Simulation summary

Crystal & Symmetry & Case & Functional & Remark & Result \\
\hline
AsP & C2/m & two-dimensional crystal, 1 layer thick & DFT (PBEsol) & - & electron affinity 4.09 eV \\
Cr7Se8 & C2/m & - & HISS & - & largest spin moment on one atom 3.612 μB \\
MnNiCu2 & I-4m2 & (100) surface, 7.2 Å film & r2SCAN+rVV10 & doubtful: it includes the strain energy of another functional's geometry & surface energy 2.22 J/m2 \\
Sr4Mg3Ag & P4/mmm & (110) surface, 8.6 Å film & DFT (PBEsol) & - & surface energy 0.56 J/m2 \\
CsRbHOCl & Cm & (010) surface, 8.6 Å film & N12 & - & electron affinity 1.39 eV \\
AgSn2As3 & Cc & - & DFT (PBEsol) & - & volume 27.3 Å³/atom \\
TiNb$_3$Hf$_3$C$_7$ & Cm & neutral point defect V$_\text{C}$ (site 4 of 7), 42-atom cell, chemical potentials of the pure elements & hybrid DFT (HSE06) & doubtful: it includes the strain energy of another functional's geometry & defect formation energy 0.67 eV \\
In$_5$Al$_3$Pt$_6$Si & R3 & - & DFT (PBEsol) & - & longitudinal speed of sound in a polycrystal 4.170 km/s; transverse speed of sound in a polycrystal 1.974 km/s; elastic Debye temperature 251.8 K \\
AlCuNi$_2$ & R$\bar{3}$m & - & MACE-MPA-0 (machine-learned potential) & - & elastic constant C44 62.20 GPa; Poisson's ratio (Hill average) 0.316 \\
Cd$_5$MgS$_2$Te$_4$ & P3m1 & - & hybrid DFT (HSE06) & - & calculated widest gap near the Fermi level 1.072 eV; calculated gap between filled and empty levels 1.072 eV \\
In$_2$CuNiPd & P3m1 & neutral point defect Cu$_\text{Pd}$ (next to 3 Cu, 5 In and 3 Ni), cell size N$_{atoms}$ = 30 & MS0 & - & density of states within about 0.4 eV of the Fermi level 0.487 states/eV per atom \\
(110) Au$_4$Sr$_5$Ge surface & P4/mmm & 10.6 Å thick & DFT (r2SCAN) & - & work function 2.67 eV \\
(001) La$_3$PAs$_2$ surface & Immm & 12.9 Å thick & hybrid DFT (HSE06) & doubtful: the gap is so narrow that the bands may be crossed or inverted & calculated smallest direct gap 0.550 eV \\
CsGdS2 & R-3m & Rb substituting for Cs, 1 in 7 & MACE-MPA-0 (machine-learned potential) & - & substitution energy -0.02 eV \\
LaSbO$_4$ & C2/c & - & hybrid DFT (HSE06) & - & lattice constant a 7.183 Å; lattice constant b 11.35 Å; lattice constant c 5.089 Å; density 6.476 g/cm³; mean distance to the nearest neighbour 2.016 Å; β of the conventional cell 126.7 ° \\
beta-Mo$_2$HfO$_8$ & - & point defect Ta$_\text{Hf}$, 1 out of 4 & r2SCAN+rVV10 & doubtful: it includes the strain energy of another functional's geometry & substitution energy 2.67 eV \\
PtHfSe$_3$Te & C2/m & two-dimensional crystal, 2-layer & r2SCAN+D3(BJ) & - & calculated band gap 0.00 eV \\
Ga$_2$Hf$_8$C$_3$N$_3$ & P$\bar{3}$m1 & neutral point defect Ga$_\text{C}$ (site 1 of 2), 48-atom cell, chemical potentials of the pure elements & DFT (PBEsol) & - & defect formation energy 4.52 eV \\
CdZn2O3 & Cc & - & SevenNet-0 (machine-learned potential) & - & volume 13.8 Å³/atom \\
AlGaSeS & P$\bar{3}$m1 & two-dimensional crystal, 2-layer & HSE06+D3 & - & mean distance to the nearest neighbour 2.385 Å; height between the outermost atoms 13.01 Å; mean spacing of the layers 8.350 Å \\
Al$_2$GaIn$_3$P$_6$ & Pm & neutral point defect V$_\text{P}$ (site 6 of 6), cell size N$_{atoms}$ = 24 & DFT (PBEsol) & doubtful & largest spin moment on one atom 0.028 μB \\
HfTaS2Te2 & P3m1 & neutral Te vacancy (next to 3 Ta), 24-atom cell, from the pure elements & rVV10 & - & defect formation energy 1.50 eV \\
(101) Al$_4$Cr$_2$Zr surface & I4/mmm & 7.9 Å thick & DFT (PBEsol) & - & work function 4.54 eV \\
Ni$_5$CoS$_8$ & F$\bar{4}$3m & - & DFT (PBEsol) & - & density of states within about 0.4 eV of the Fermi level 0.570 states/eV per atom \\
(11$\bar{2}$0) CuPtNb surface & P$\bar{6}$m2 & 4.3 Å thick & DFT (LDA) & - & density of states within about 0.2 eV of the Fermi level 1.030 states/eV per atom \\
(110) AlPtY$_2$ surface & P4/mmm & 12.5 Å thick & SG4 & doubtful: it includes the strain energy of another functional's geometry & surface energy 1.32 J/m2 \\
Al$_4$NiRhIr$_2$ & P4mm & neutral point defect Ir$_\text{Ni}$, 32-atom cell, chemical potentials of the pure elements & MACE-MPA-0 (machine-learned potential) & - & defect formation energy -0.56 eV \\
Pt$_5$MoV$_4$ & P4/mmm & - & vdW-DF-cx & - & density of states within about 0.4 eV of the Fermi level 0.837 states/eV per atom \\
VTa$_2$C$_2$ & R$\bar{3}$m & - & DFT (PBEsol) & - & energy of formation -0.60 eV/atom \\
Zn$_2$Si$_{33}$C$_{35}$ & R3 & dopants on mutually distant sites & HISS & doubtful: it includes the strain energy of another functional's geometry & interaction energy of the pair (negative for attraction) 0.136 eV \\
TbB6 & Pm-3m & La substituting for Tb, 1 in 4 & PET-OMat-S (machine-learned potential) & - & substitution energy -0.98 eV \\
Fe6Co6NiPt & Amm2 & - & DFT (PBEsol) & - & net moment 1.82 μB/atom \\